DFT results

r2SCAN+rVV10 gives the reaction O-Si(OEt)3* + O3 → O-Si(OEt)2(OCHMe-OOOH)* (oxidant's insertion; following O-H* + Si(OEt)4 → O-Si(OEt)3* + EtOH; the grafted Si is bonded to one O of the surface) on SiO2(101) surface (α-cristobalite) bearing 4.9 OH/nm² as single silanols (1.63 nm² cell) a C-O distance at the transition state (a bond that the reaction forms) of 3.80 Å, a H-O distance at the transition state (a bond that the reaction forms) of 1.29 Å, a C-H distance at the transition state (a bond that the reaction breaks) of 1.28 Å and a lower bound on the transition state's imaginary frequency of 1011 cm-1.